clean (2×2)-reconstructed InN(000-1) with indium adatoms, reaction CH4(g) → CH3* + H* (dissociative adsorption; CH3 goes to the In adatom and H to the N rest atom) at an adatom and the nearest rest atom (bare In and bare N), in-plane supercell area 1.30 nm² by transition-state theory on rev-vdW-DF2//r2SCAN+rVV10 (remark: r2SCAN+rVV10 missed its lab check on barriers; a spin crossing wasn't calculated) → log10 of the gas-surface reaction rate in s⁻¹ per free site at a reactant gas pressure of 1 Torr and 400 °C 2.3, log10 of the gas-surface reaction rate in s⁻¹ per free site at a reactant gas pressure of 1 Torr and 550 °C 2.8, log10 of the gas-surface reaction rate in s⁻¹ per free site at a reactant gas pressure of 1 Torr and 700 °C 3.2
Si(110) with a monolayer of H (one on each outermost Si atom), etch step (*Si)Si(OH)3 + H2O(g) → *SiH + Si(OH)4(g) (H2O breaking the last Si-Si back bond; once the site has reacted with 2 H2O), A_cell = 1.25 nm² by transition-state theory on RPBE//r2SCAN+rVV10 (remark: r2SCAN+rVV10 missed its lab check on barriers) → log₁₀[r(1 Torr, 25 °C)/s⁻¹] for reaction from the gas phase (r per free site) -17.8, log₁₀[r(1 Torr, 250 °C)/s⁻¹] for reaction from the gas phase (r per free site) -9.5, log₁₀[r(1 Torr, 600 °C)/s⁻¹] for reaction from the gas phase (r per free site) -5.0